Computed values

[r²SCAN] Ca4Ir (space group I41/amd), (001) surface, 6.1 Å film: surface energy = 0.52 J/m²
[PBEsol] monoclinic BrHK2O (space group P21/m, no. 11), (100) slab, t_film = 6.3 Å: surface energy = 0.19 J/m²
[MACE-MPA-0 (machine-learned potential)] RhCo2Ni2Al5 (space group P4/mmm), (110) surface, 8.1 Å film: surface energy = 1.81 J/m²
[PBEsol] cubic AgBiIn (space group F-43m, no. 216), (110) slab, t_film = 9.6 Å: surface energy = 0.51 J/m²
[MACE-MPA-0 (machine-learned potential)] rhombohedral Ta6Zn7 (space group R-3m, no. 166), (10-11) slab, t_film = 4.3 Å: surface energy = 1.99 J/m²
[HSE12] trigonal Co2Ni7 (space group P-31m, no. 162), (11-20) slab, t_film = 8.5 Å (remark: doubtful: it includes the strain energy of another functional's geometry): surface energy = 1.69 J/m²
[HSE06] tetragonal CuPt3 (space group P4/mmm, no. 123), (110) slab, t_film = 3.9 Å (remark: doubtful: it includes the strain energy of another functional's geometry): surface energy = 2.04 J/m²
[r2SCAN+D3(BJ)+SOC] orthorhombic AsBiSr (space group Cmcm, no. 63), (001) slab, t_film = 4.3 Å (remark: doubtful: it includes the strain energy of another functional's geometry): surface energy = 0.56 J/m²